diamond cubic Si in Fd-3m, N on Si's site next to Zn on Si's site, in its lowest form at each charge
functional: HSE
remark: it may have changed its form
Fermi level above EV at which the stable charge state changes between 0 and -1, for a hydrostatic volume change of +1.5%: 0.242 eV
charge transition level ε(0/-1) relative to the VBM at +2% biaxial strain in the (001) plane, most favorable defect orientation: 0.150 eV